Calculated properties

At the r2SCAN on HSE06 geometries level, Sn on Zr's site in monoclinic ZrO2 [P21/c] (charge -1, spin 1/2, about C1 symmetry, nucleus: Zr with 7 O at 2.07 to 2.27 Å, 3.52 Å from the atom with the most spin) (remark: this charge is never the stable one; the isotropic part is numerically unsure by about 3 MHz; the isotropic part lacks core polarization; in a test radical the isotropic part was over 25% off the all-electron value) shows an isotropic ⁹¹Zr hyperfine coupling a of 4.50 MHz.